At the r²SCAN level, GaZn5Ba6 (Cmmm, orthorhombic) shows a reflectance (450 nm) of 66 %, a reflectance (550 nm) of 62 %, a reflectance (633 nm) of 58 % and a reflectance (650 nm) of 57 %. According to r2SCAN+rVV10, Ag4Te3 (Fd-3m, cubic) has a reflectance (450 nm) of 25 %, a reflectance (550 nm) of 10 %, a reflectance (633 nm) of 27 % and a reflectance (650 nm) of 59 %. At the r²SCAN level, Zn7La6 (R-3m, rhombohedral) shows a reflectance (450 nm) of 66 %, a reflectance (550 nm) of 70 %, a reflectance (633 nm) of 71 % and a reflectance (650 nm) of 71 %. At the r²SCAN level, SnGaPt2 (Pnma, orthorhombic) shows a reflectance (450 nm) of 50 %, a reflectance (550 nm) of 53 %, a reflectance (633 nm) of 57 % and a reflectance (650 nm) of 56 %. According to r²SCAN, GaMg2Ba2 (C2/c, monoclinic) has a reflectance (450 nm) of 55 %, a reflectance (550 nm) of 55 %, a reflectance (633 nm) of 55 % and a reflectance (650 nm) of 55 %. At the r²SCAN level, Al2Cu9Ca3 (Immm, orthorhombic) shows a reflectance (450 nm) of 56 %, a reflectance (550 nm) of 60 %, a reflectance (633 nm) of 70 % and a reflectance (650 nm) of 72 %. At the r²SCAN level, GaPt6Ba2B (R-3m, rhombohedral) shows a reflectance (450 nm) of 50 %, a reflectance (550 nm) of 52 %, a reflectance (633 nm) of 54 % and a reflectance (650 nm) of 55 %. According to r²SCAN, YNiC (P42/mmc) has a reflectance (450 nm) of 43 %, a reflectance (550 nm) of 45 %, a reflectance (633 nm) of 43 % and a reflectance (650 nm) of 44 %.